interstitial In near the interface of amorphous HfO2 on amorphous In3GaZn2O8, 0.5 Å into the amorphous HfO2 from interface 1, bonded to 5 O at charge +3, bonded to 5 O + 1 Zn at charge +1 by HISS (remark: one site in one model; one charge is only metastable; includes a wider rearrangement of the stack; the defect moves or rebonds away from this site; the same calculation in HSE06 missed its lab check) => transition level above valence band of amorphous In3GaZn2O8 (+3/+2) 3.91 eV
an O vacancy with 2 N in place of 2 O beside it near the interface of amorphous Al2O3 on amorphous In3GaZn2O8, 0.4 Å into the amorphous In3GaZn2O8 from interface 1 by r²SCAN (remark: one site in one model; the glass itself may hold the carrier; involves a charge at which two N have bonded as N2 or its anion; includes a wider rearrangement of the stack; an unsure charge correction; the same calculation in HSE06 missed its lab check) => transition level above valence band of amorphous In3GaZn2O8 (+6/+5) 0.23 eV, transition level above valence band of amorphous In3GaZn2O8 (+5/+1) 0.81 eV